Within WC, WTiO<sub>4</sub> (space group P2<sub>1</sub>, no. 4) is found to have a DOS near E<sub>F</sub> (about ±0.4 eV) of 0.375 states/eV per atom. Within r²SCAN, Mg<sub>4</sub>PdAg<sub>2</sub> (space group R-3m, no. 166) is found to have a DOS near E<sub>F</sub> (about ±0.4 eV) of 0.311 states/eV per atom. Within HSE06, a neutral Mg-on-Rh antisite in SrMg2Rh (space group R3m) (32-atom cell) is found to have a DOS near E<sub>F</sub> (about ±0.4 eV) of 0.456 states/eV per atom. Within PBEsol, Ba2NiPd3P8 (space group P-4m2) is found to have a DOS near E<sub>F</sub> (about ±0.4 eV) of 0.316 states/eV per atom, a Voigt–Reuss–Hill shear modulus of 35.65 GPa, an isotropic Young's modulus in the Voigt–Reuss–Hill (VRH) scheme of 96.12 GPa, a highest Gamma-point phonon wavenumber of the calculated cell of 484.7 cm-1, an E<sub>mix</sub> (ref. BaPd<sub>2</sub>P<sub>4</sub> and BaNi<sub>2</sub>P<sub>4</sub>, both I4/mmm) of 7.252 meV atom⁻¹ and an isotropic Poisson ratio (VRH) of 0.348. Within HSE06, a neutral Ge antisite on the Ni site (GeNi) (12-fold site) in Ni<sub>6</sub>Zn<sub>2</sub>Ge (space group P-62m, no. 189) (27-atom cell) is found to have a DOS near E<sub>F</sub> (about ±0.4 eV) of 0.433 states/eV per atom. Ca<sub>5</sub>InGa<sub>2</sub> (space group I4/mcm, no. 140) was studied in HSE12s, where its DOS near E<sub>F</sub> (about ±0.4 eV) equals 0.573 states/eV per atom. Ta<sub>2</sub>TiSiC<sub>4</sub> (space group P3m1, no. 156) was studied in HSE06, where its DOS near E<sub>F</sub> (about ±0.4 eV) equals 0.306 states/eV per atom. A neutral missing Pu atom (VPu) in PuAl<sub>3</sub> (space group Pm-3m, no. 221) (32-atom cell) was studied in HSE12 (remark: not the ground state), where its DOS near E<sub>F</sub> (about ±0.4 eV) equals 0.347 states/eV per atom, its near-E<sub>F</sub> spin polarization equals 12.18 %, its total magnetic moment per cell equals 35.94 μB and its maximum local spin moment equals 4.750 μB. Within PBEsol, Pd substituting for Hf (15-fold site) in Hf5Si3 (space group P-31m) (1 in 30) is found to have a DOS near E<sub>F</sub> (about ±0.4 eV) of 0.505 states/eV per atom. Within HSE12s, TiPd2Zn3 (space group P4mm) is found to have a DOS near E<sub>F</sub> (about ±0.4 eV) of 0.339 states/eV per atom, a near-E<sub>F</sub> spin polarization of 5.67 % and a maximum local spin moment of 0.883 μB. TiAgZnIn (space group P4mm, no. 99) was studied in HSE06, where its DOS near E<sub>F</sub> (about ±0.4 eV) equals 0.416 states/eV per atom. A neutral H interstitial in Hf4Nb2Al3C3 (space group C2/c) (24-atom cell) was studied in OFR2, where its DOS near E<sub>F</sub> (about ±0.4 eV) equals 0.308 states/eV per atom. Within LDA, TaSi<sub>6</sub>C<sub>7</sub> (space group R3m, no. 160) is found to have a DOS near E<sub>F</sub> (about ±0.4 eV) of 0.164 states/eV per atom. A Re-for-In substitution (ReIn) in Bi2Te3-type In<sub>2</sub>Te<sub>3</sub> (1 in 14) was studied in r²SCAN, where its DOS near E<sub>F</sub> (about ±0.4 eV) equals 0.311 states/eV per atom. Within HSE06, a neutral Ag vacancy in Pd2AgSn (space group P4/mmm) (32-atom cell) is found to have a DOS near E<sub>F</sub> (about ±0.4 eV) of 0.371 states/eV per atom. Within r²SCAN, 2H-TaS<sub>2</sub> (remark: doubtful: the cell's symmetry or starting geometry may have kept it from a lower structure) is found to have a DOS near E<sub>F</sub> (about ±0.4 eV) of 0.611 states/eV per atom. Within r²SCAN, NbVNi<sub>6</sub> (space group Pmm2, no. 25) is found to have a DOS near E<sub>F</sub> (about ±0.4 eV) of 0.740 states/eV per atom. Within r²SCAN, a neutral Ir-on-Al antisite (next to 6 Al, 4 Cu and 3 Ir) in IrAgCu2Al4 (space group P3m1) (32-atom cell) is found to have a DOS near E<sub>F</sub> (about ±0.4 eV) of 0.278 states/eV per atom. Li<sub>2</sub>CdLa<sub>3</sub>Pd<sub>3</sub> (space group Amm2, no. 38) was studied in OFR2, where its DOS near E<sub>F</sub> (about ±0.4 eV) equals 0.669 states/eV per atom. WAlO4 (space group Cmmm) was studied in MS2, where its DOS near E<sub>F</sub> (about ±0.4 eV) equals 0.190 states/eV per atom. Within r2SCAN-L, BaMnAl<sub>3</sub> (space group Pm-3m, no. 221) is found to have a DOS near E<sub>F</sub> (about ±0.4 eV) of 0.382 states/eV per atom. Pt<sub>5</sub>Ni<sub>6</sub> (space group P1, no. 1) was studied in PBEsol, where its DOS near E<sub>F</sub> (about ±0.4 eV) equals 1.480 states/eV per atom, its near-E<sub>F</sub> spin polarization equals -42.46 % and its maximum local spin moment equals 0.752 μB. Within SCAN+rVV10, a neutral Hf antisite on the Ga site (HfGa) in Hf<sub>3</sub>GaC (space group Cmcm, no. 63) (30-atom cell) is found to have a DOS near E<sub>F</sub> (about ±0.4 eV) of 0.529 states/eV per atom. ZrWO<sub>4</sub> (space group I4<sub>1</sub>/amd, no. 141) was studied in revTPSS, where its DOS near E<sub>F</sub> (about ±0.4 eV) equals 0.668 states/eV per atom. A Si-for-C substitution (SiC) (site 2 of 6) in Al<sub>4</sub>Hf<sub>2</sub>ZrC<sub>6</sub> (space group R3m, no. 160) (1 in 24) was studied in r2SCAN+SOC, where its DOS near E<sub>F</sub> (about ±0.4 eV) equals 0.123 states/eV per atom. Cu<sub>2</sub>PdSn (space group Pmn2<sub>1</sub>, no. 31) was studied in BEEF-vdW, where its DOS near E<sub>F</sub> (about ±0.4 eV) equals 0.348 states/eV per atom. A Ga-for-Zn substitution (GaZn) in Cu<sub>2</sub>ZnO<sub>4</sub> (space group I4<sub>1</sub>/amd, no. 141) (1 in 4) was studied in PBEsol (remark: not the ground state; doubtful: the moment doesn't fit the electron count, so bands are partly filled on this k-mesh), where its DOS near E<sub>F</sub> (about ±0.4 eV) equals 0.494 states/eV per atom, its near-E<sub>F</sub> spin polarization equals 2.38 %, its total magnetic moment per cell equals 13.97 μB and its maximum local spin moment equals 0.876 μB. Ag substituting for Pd in Zr3PtPd2Zn3 (space group P31m) (1 in 6) was studied in r²SCAN, where its DOS near E<sub>F</sub> (about ±0.4 eV) equals 0.667 states/eV per atom. A neutral Rh antisite on the W site (RhW) in ordered W<sub>0.5</sub>Mo<sub>0.5</sub>RhCo<sub>2</sub> (space group Amm2, no. 38) (32-atom cell) was studied in r2SCAN+rVV10, where its DOS near E<sub>F</sub> (about ±0.4 eV) equals 0.723 states/eV per atom, its near-E<sub>F</sub> spin polarization equals -7.51 %, its total magnetic moment per cell equals 18.8 μB and its maximum local spin moment equals 1.550 μB. Within r²SCAN, Y<sub>4</sub>SiSb<sub>2</sub> (space group I-42d, no. 122) is found to have a DOS near E<sub>F</sub> (about ±0.4 eV) of 0.770 states/eV per atom. MnIr<sub>4</sub> (space group I4/m, no. 87) was studied in LAK (remark: not the ground state), where its DOS near E<sub>F</sub> (about ±0.4 eV) equals 0.756 states/eV per atom, its near-E<sub>F</sub> spin polarization equals 28.39 % and its maximum local spin moment equals 3.705 μB. Within HISS, a Si-for-Ge substitution (SiGe) in Ru<sub>4</sub>Zn<sub>2</sub>GaGe (space group P4/mmm, no. 123) (1 in 4) is found to have a DOS near E<sub>F</sub> (about ±0.4 eV) of 0.742 states/eV per atom.